DFT results

[r2SCAN] monoclinic LaO5RuSi [P21/c]: ΔH_f = -2.6 eV atom⁻¹
[r2SCAN] CrAgAl2 [P4mm]: ΔH_f = -0.1 eV atom⁻¹
[r2SCAN+D4] trigonal GaSbSe2Zn2 [P-3m1]: ΔH_f = -0.4 eV atom⁻¹
[r2SCAN] orthorhombic Co3MoNi3 [Pmmn]: ΔH_f = 0.1 eV atom⁻¹
[r2SCAN] rhombohedral Fe5Pt2 [R-3m]: ΔH_f = -0.2 eV atom⁻¹
[r2SCAN] cubic EuNaNb2O6 [Fm-3m]: ΔH_f = -2.9 eV atom⁻¹
[r2SCAN+rVV10] trigonal AlCuHg3O5 [P-3m1]: ΔH_f = -0.9 eV atom⁻¹
[r2SCAN] orthorhombic NdO5Ru2 [Cmcm]: ΔH_f = -1.8 eV atom⁻¹
[HSE06] CuMn2O3 [Cm]: ΔH_f = -1.6 eV atom⁻¹
[r2SCAN+rVV10] Sb3S4 [P4/mmm]: ΔH_f = 0.0 eV atom⁻¹
[r2SCAN+rVV10] tetragonal FMoO2 [P4/mbm]: ΔH_f = -2.3 eV atom⁻¹
[r2SCAN] Sc2ZrTaN5 [P63/mmc]: ΔH_f = -1.7 eV atom⁻¹
[r2SCAN] orthorhombic GaSb3Sr3 [Cmce], no spin: ΔH_f = -1.1 eV atom⁻¹
[r2SCAN] rhombohedral Ba2BiLaNi2O12Ru2 [R-3]: ΔH_f = -2.0 eV atom⁻¹
[r2SCAN+rVV10] monoclinic S4Sn3 [C2/m]: ΔH_f = -0.4 eV atom⁻¹
[r2SCAN] orthorhombic Fe4Ge4Tm3 [Immm]: ΔH_f = -0.5 eV atom⁻¹
[r2SCAN] triclinic HfIn2O5 [P-1]: ΔH_f = -2.5 eV atom⁻¹
[r2SCANh] orthorhombic copper metastannate (CuSnO3) [Ibca]: ΔH_f = -1.4 eV atom⁻¹
[r2SCAN] KCu2Cl4F [P-1]: ΔH_f = -1.3 eV atom⁻¹
[r2SCAN] hexagonal Co15Ni2Pd [P-62m]: ΔH_f = 0.0 eV atom⁻¹
[r2SCAN] hexagonal ordered Ge0.25Si0.75 [P-6m2]: ΔH_f = 0.0 eV atom⁻¹
[r2SCAN+rVV10] orthorhombic Ga2S5Ti [Pnma]: ΔH_f = -1.0 eV atom⁻¹
[r2SCAN] Co3C2 [P4/mbm]: ΔH_f = 0.5 eV atom⁻¹
[r2SCAN+rVV10] GaSb3O6 [P21]: ΔH_f = -1.6 eV atom⁻¹